formula  symmetry  case  theory  result
hexagonal Al₃NP₂  P6₃mc  -  r2SCAN  lattice parameter a 3.616 Å; lattice parameter c 17.87 Å
LaAg₂Zn  -  film with its surfaces parallel to the (112̄0) planes, thickness ≈ 11 Å, indices referred to the ordered cell, Cu substituted for the outermost Ag  HSE06  average DOS within approximately ±0.2 eV of the Fermi level 0.614 states/eV per atom